| formula | functional | shortest bond from adsorbate N to surface Rh [Å] | N-H bond length within the adsorbate [Å] | N-N bond length within the adsorbate [Å] |
|---|---|---|---|---|
| NHNH adsorbed on the Rh (100) facet | rev-vdW-DF2 | 2.06 | 1.03 | 1.41 |